Q: What does hybrid DFT (HSE06) give for the (10-10) face of MnHfSb2 (P-3m1) (13.7 Å film)?
A: The electronic density of states near the Fermi level (within about 0.2 eV) is 0.304 states/eV per atom, the spin polarisation near the Fermi level is 15.49 % and the maximum site-projected spin moment is 4.282 μ_B.

Q: What does DFT (LDA) give for the (110) surface of Ti2W (I4/mmm) (13.5 Å film)?
A: The electronic density of states near the Fermi level (within about 0.2 eV) is 1.606 states/eV per atom.

Task: estimate the DFT (r2SCAN) result for the (100) face of Mo2RuNi (I4/mmm) (7.6 Å film).
Answer: electronic density of states near the Fermi level (within about 0.2 eV) 0.840 states/eV per atom

Task: estimate the DFT (LDA) result for a film, in (110) orientation, of CoPt5 (about 8 Å thick ({100} on the underlying cubic axes), with Ir for the outermost Co).
Answer: electronic density of states near the Fermi level (within about 0.2 eV) 1.482 states/eV per atom, spin polarisation near the Fermi level -2.38 % and maximum site-projected spin moment 1.843 μ_B

Task: estimate the DFT (PBEsol) result for the (10-10) face of Mg5Y (R32) (6.4 Å film).
Answer: electronic density of states near the Fermi level (within about 0.2 eV) 0.853 states/eV per atom

Task: estimate the DFT (PBEsol) result for the (110) face of Sc4Ni2GaGe4 (C2/m) (11.4 Å film).
Answer: electronic density of states near the Fermi level (within about 0.2 eV) 0.620 states/eV per atom

Task: estimate the DFT (r2SCAN) result for a film, in (11-20) orientation, of Fe3CoNi (about 7 Å thick, with Al for the outermost Fe).
Answer: electronic density of states near the Fermi level (within about 0.2 eV) 0.680 states/eV per atom, spin polarisation near the Fermi level -53.43 % and maximum site-projected spin moment 2.928 μ_B

Q: What does r2SCAN+D3(BJ) give for the (100) face of Pd5Zn2Si (Pbam) (13.4 Å film)?
A: The electronic density of states near the Fermi level (within about 0.2 eV) is 0.301 states/eV per atom.

Task: estimate the DFT (r2SCAN) result for SnSb3 (R-3m).
Answer: electronic density of states near the Fermi level (within about 0.2 eV) 0.282 states/eV per atom

Q: What does rev-vdW-DF2 give for the (001) face of Nb6Mo5Ru (Immm) (6.8 Å film)?
A: The electronic density of states near the Fermi level (within about 0.2 eV) is 1.265 states/eV per atom.

Q: What does DFT (r2SCAN) give for the (101) face of TaCu5 (P4/mmm) (7.8 Å film)?
A: The electronic density of states near the Fermi level (within about 0.2 eV) is 0.424 states/eV per atom.

Task: estimate the hybrid DFT (HSE06) result for the (100) face of Pd2Zn3Al2 (C2/m) (8.7 Å film).
Answer: electronic density of states near the Fermi level (within about 0.2 eV) 0.275 states/eV per atom

Q: What does DFT (PBEsol) give for the (001) face of Pt2Pd8Sn (C2/m) (5.9 Å film)?
A: The electronic density of states near the Fermi level (within about 0.2 eV) is 1.457 states/eV per atom.

Q: What does LDA+SOC give for PdAuSb2 (P-3m1)?
A: The electronic density of states near the Fermi level (within about 0.2 eV) is 0.427 states/eV per atom and the average vF is 7.245 10⁵ m/s.

Task: estimate the DFT (r2SCAN) result for the (100) surface of SrMnGe (P4/nmm) (9.9 Å film).
Answer: electronic density of states near the Fermi level (within about 0.2 eV) 0.555 states/eV per atom, spin polarisation near the Fermi level -7.06 % and maximum site-projected spin moment 3.134 μ_B

Q: What does DFT (PBEsol) give for the (101) face of Ta2Mo5 (I4/mmm) (9.4 Å film)?
A: The electronic density of states near the Fermi level (within about 0.2 eV) is 1.028 states/eV per atom.

Task: estimate the hybrid DFT (HSE06) result for the (010) face of Pd2In (Pnma) (10.4 Å film).
Answer: electronic density of states near the Fermi level (within about 0.2 eV) 0.286 states/eV per atom

Q: What does DFT (r2SCAN) give for a film, in (101) orientation, of TiBi2 (about 9 Å thick, with As for the outermost Bi)?
A: The electronic density of states near the Fermi level (within about 0.2 eV) is 0.636 states/eV per atom.

Task: estimate the DFT (LDA) result for the (001) face of Ir2NiO6 (P4_2/mnm) (18.5 Å film).
Answer: electronic density of states near the Fermi level (within about 0.2 eV) 0.717 states/eV per atom, spin polarisation near the Fermi level 0.33 % and maximum site-projected spin moment 1.100 μ_B

Q: What does r2SCAN-L give for MnFe4 (I4/mmm)?
A: The electronic density of states near the Fermi level (within about 0.2 eV) is 0.760 states/eV per atom, the spin polarisation near the Fermi level is 38.45 % and the maximum site-projected spin moment is 2.440 μ_B.

Task: estimate the rVV10 result for an ultrathin sheet of Bi3S4 (R-3m) (1 layer).
Answer: electronic density of states near the Fermi level (within about 0.2 eV) 0.319 states/eV per atom

Q: What does DFT (PBEsol) give for the (001) face of Pt2NiCu3 (I4_1/amd) (22.0 Å film)?
A: The electronic density of states near the Fermi level (within about 0.2 eV) is 0.962 states/eV per atom.

Q: What does DFT (r2SCAN) give for a film, in (111) orientation, of Pd2Ni6N (about 8 Å thick (on the ordered crystal's own axes), with Co for the outermost Ni)?
A: The electronic density of states near the Fermi level (within about 0.2 eV) is 0.940 states/eV per atom, the spin polarisation near the Fermi level is -54.39 % and the maximum site-projected spin moment is 1.912 μ_B.

Task: estimate the DFT (PBEsol) result for Mn8Co (I4/mmm) (remark: not the ground state; doubtful).
Answer: electronic density of states near the Fermi level (within about 0.2 eV) 1.570 states/eV per atom, G_VRH 139.9 GPa, VRH-averaged elastic modulus E 364.7 GPa, elastic modulus C11 530.2 GPa, elastic modulus C12 146.6 GPa and elastic modulus C13 253.1 GPa